Computed values

| formula | symmetry | functional | result |
|---|---|---|---|
| ordered BaSe<sub>0.25</sub>S<sub>0.75</sub> | P2/m | r2SCAN+rVV10 | per-axis rms displacement of Ba atoms from equilibrium at 0 K 0.039 Å; per-axis rms displacement of Se atoms from equilibrium at 0 K 0.046 Å; per-axis rms displacement of S atoms from equilibrium at 0 K 0.057 Å |
| Mn<sub>6</sub>ZrGe<sub>6</sub> | P6/mmm | r2SCAN | per-axis rms displacement of Zr atoms from equilibrium at 0 K 0.036 Å; per-axis rms displacement of Mn atoms from equilibrium at 0 K 0.038 Å; per-axis rms displacement of Ge atoms from equilibrium at 0 K 0.039 Å |
| rhombohedral Ca<sub>3</sub>SiO<sub>5</sub> | R3m | r2SCAN | per-axis rms displacement of Ca atoms from equilibrium at 0 K 0.047 Å; per-axis rms displacement of Si atoms from equilibrium at 0 K 0.041 Å; per-axis rms displacement of O atoms from equilibrium at 0 K 0.060 Å |
| Y<sub>2</sub>O<sub>5</sub>C | Cmcm | r2SCAN | per-axis rms displacement of Y atoms from equilibrium at 0 K 0.035 Å; per-axis rms displacement of C atoms from equilibrium at 0 K 0.050 Å; per-axis rms displacement of O atoms from equilibrium at 0 K 0.058 Å |
| B1 LiH | - | r2SCAN | per-axis rms displacement of Li atoms from equilibrium at 0 K 0.088 Å; per-axis rms displacement of H atoms from equilibrium at 0 K 0.141 Å |
| ZnSmPO | R-3m | r2SCAN | per-axis rms displacement of Sm atoms from equilibrium at 0 K 0.031 Å; per-axis rms displacement of Zn atoms from equilibrium at 0 K 0.046 Å; per-axis rms displacement of P atoms from equilibrium at 0 K 0.047 Å; per-axis rms displacement of O atoms from equilibrium at 0 K 0.055 Å |
| beta-NbBiO<sub>4</sub> | - | r2SCAN | per-axis rms displacement of Bi atoms from equilibrium at 0 K 0.033 Å; per-axis rms displacement of Nb atoms from equilibrium at 0 K 0.032 Å; per-axis rms displacement of O atoms from equilibrium at 0 K 0.060 Å |
| Nb<sub>2</sub>Se<sub>9</sub> | P-1 | r2SCAN+rVV10 | per-axis rms displacement of Nb atoms from equilibrium at 0 K 0.036 Å; per-axis rms displacement of Se atoms from equilibrium at 0 K 0.047 Å |
| CeLaN<sub>2</sub> | R-3m | r2SCAN | per-axis rms displacement of La atoms from equilibrium at 0 K 0.033 Å; per-axis rms displacement of Ce atoms from equilibrium at 0 K 0.032 Å; per-axis rms displacement of N atoms from equilibrium at 0 K 0.067 Å |
| ordered KTe<sub>0.5</sub>S<sub>1.5</sub> | P2<sub>1</sub>/c | r2SCAN+rVV10 | per-axis rms displacement of K atoms from equilibrium at 0 K 0.067 Å; per-axis rms displacement of Te atoms from equilibrium at 0 K 0.046 Å; per-axis rms displacement of S atoms from equilibrium at 0 K 0.064 Å |
| MnPt3O6 | Cmmm | r2SCAN+U | per-axis rms displacement of Mn atoms from equilibrium at 0 K 0.045 Å; per-axis rms displacement of Pt atoms from equilibrium at 0 K 0.024 Å; per-axis rms displacement of O atoms from equilibrium at 0 K 0.049 Å |
| LaPd2Ga2 | P4/nmm | r2SCAN | per-axis rms displacement of La atoms from equilibrium at 0 K 0.041 Å; per-axis rms displacement of Pd atoms from equilibrium at 0 K 0.044 Å; per-axis rms displacement of Ga atoms from equilibrium at 0 K 0.047 Å |
| CrLi<sub>5</sub>Cl<sub>8</sub> | Cmmm | r2SCAN+U | per-axis rms displacement of Li atoms from equilibrium at 0 K 0.105 Å; per-axis rms displacement of Cr atoms from equilibrium at 0 K 0.045 Å; per-axis rms displacement of Cl atoms from equilibrium at 0 K 0.059 Å |
| CaSc(BO3)2 | R-3 | r2SCAN | per-axis rms displacement of Ca atoms from equilibrium at 0 K 0.052 Å; per-axis rms displacement of Sc atoms from equilibrium at 0 K 0.049 Å; per-axis rms displacement of B atoms from equilibrium at 0 K 0.057 Å; per-axis rms displacement of O atoms from equilibrium at 0 K 0.062 Å |
| Zn4P6N12Se | I-43m | r2SCAN | per-axis rms displacement of Zn atoms from equilibrium at 0 K 0.041 Å; per-axis rms displacement of P atoms from equilibrium at 0 K 0.036 Å; per-axis rms displacement of N atoms from equilibrium at 0 K 0.050 Å; per-axis rms displacement of Se atoms from equilibrium at 0 K 0.039 Å |
| La<sub>2</sub>Te<sub>4</sub>O<sub>11</sub> | C2/c | r2SCAN | per-axis rms displacement of La atoms from equilibrium at 0 K 0.035 Å; per-axis rms displacement of Te atoms from equilibrium at 0 K 0.036 Å; per-axis rms displacement of O atoms from equilibrium at 0 K 0.064 Å |
| perovskite HfSrS<sub>3</sub> | - | r2SCAN | per-axis rms displacement of Sr atoms from equilibrium at 0 K 0.046 Å; per-axis rms displacement of Hf atoms from equilibrium at 0 K 0.033 Å; per-axis rms displacement of S atoms from equilibrium at 0 K 0.053 Å |
| Sc<sub>2</sub>MnMg<sub>2</sub>S<sub>6</sub> | C2/m | r2SCAN | per-axis rms displacement of Mg atoms from equilibrium at 0 K 0.060 Å; per-axis rms displacement of Mn atoms from equilibrium at 0 K 0.054 Å; per-axis rms displacement of Sc atoms from equilibrium at 0 K 0.047 Å; per-axis rms displacement of S atoms from equilibrium at 0 K 0.051 Å |
| Au<sub>3</sub>Dy<sub>3</sub>Sb<sub>4</sub> | I-43d | r2SCAN | per-axis rms displacement of Dy atoms from equilibrium at 0 K 0.036 Å; per-axis rms displacement of Au atoms from equilibrium at 0 K 0.035 Å; per-axis rms displacement of Sb atoms from equilibrium at 0 K 0.036 Å |
| SiPN<sub>3</sub> | Cc | r2SCAN | per-axis rms displacement of Si atoms from equilibrium at 0 K 0.039 Å; per-axis rms displacement of P atoms from equilibrium at 0 K 0.037 Å; per-axis rms displacement of N atoms from equilibrium at 0 K 0.051 Å |
| Ca2P2Se6 | R-3 | r2SCAN+rVV10 | per-axis rms displacement of Ca atoms from equilibrium at 0 K 0.056 Å; per-axis rms displacement of P atoms from equilibrium at 0 K 0.047 Å; per-axis rms displacement of Se atoms from equilibrium at 0 K 0.048 Å |
| IrNi<sub>4</sub> | I4/m | r2SCAN | per-axis rms displacement of Ni atoms from equilibrium at 0 K 0.039 Å; per-axis rms displacement of Ir atoms from equilibrium at 0 K 0.028 Å |
| Al<sub>14</sub>Mg<sub>3</sub>O<sub>24</sub> | Cm | r2SCAN | per-axis rms displacement of Mg atoms from equilibrium at 0 K 0.047 Å; per-axis rms displacement of Al atoms from equilibrium at 0 K 0.042 Å; per-axis rms displacement of O atoms from equilibrium at 0 K 0.049 Å |
| scheelite-type VScO<sub>4</sub> | I4<sub>1</sub>/a | r2SCAN | per-axis rms displacement of Sc atoms from equilibrium at 0 K 0.043 Å; per-axis rms displacement of V atoms from equilibrium at 0 K 0.038 Å; per-axis rms displacement of O atoms from equilibrium at 0 K 0.057 Å |